Calculated properties

Crystal & System & Theory & Remark & Decadic logarithm of the reactive sticking coefficient at 300 °C in the absence of blocking by the layer \\
\hline
reaction Rh(acac)(cod)* → Rh(cyclo[CH2CH2CHCHCH2CHCHCH])(acac)* + H* on Rh(211) precovered with 7.3 CO per nm² & 1.78 nm² cell, acac: acetylacetonate, cod: 1,5-cyclooctadiene & harmonic transition-state theory on r2SCAN+rVV10//rev-vdW-DF2 & the same calculation in rev-vdW-DF2 missed its lab check on clean surfaces' barriers; any barrier to entering the layer is left out; the slab's lower magnetic state isn't used; may be too fast, as any rise to the separated fragments isn't counted & 0.0 \\
HCOOH* → CHOH* + O* on Ru(10-15) precovered with 5.9 C$_2$H$_5$/nm² & surface cell area 1.35 nm² & harmonic transition-state theory on optB88-vdW//rev-vdW-DF2 & the same calculation in rev-vdW-DF2 missed its lab check on clean surfaces' barriers; the layer has a lower arrangement that the search missed; the layer rearranges into a higher form than its reference, and a lower one may exist; the search may have missed a lower arrangement of the layer & -9.5 \\
the reaction Si3H8* → SiH3SiH2* + SiH3* on Si-terminated tetragonal WSi2(112) precovered with 14.5 F per nm² & 1.24 nm² cell & harmonic transition-state theory on RPBE//rev-vdW-DF2 & the layer has a lower arrangement that the search missed; the surface itself rearranges; counts from the reactant's rearranged layer; may include a further rebuilding of the surface; a lower path may have been missed; only an estimate, as no saddle converged & -42.0 \\
the reaction SiH3CH3* → SiH2CH3* + H* on Si-terminated tetragonal MoSi2(112) precovered with 4.0 PF3 per nm² & 1.24 nm² cell & harmonic transition-state theory on optB88-vdW//rev-vdW-DF2 & the same calculation in rev-vdW-DF2 missed its lab check on clean surfaces' barriers; the layer has a lower arrangement that the search missed; the surface itself rearranges; counts from the reactant's rearranged layer; the top may be too high, as its layer is in a higher form than the reactant's; the search may have missed a lower arrangement of the layer; only an estimate, as no saddle converged & -7.4 \\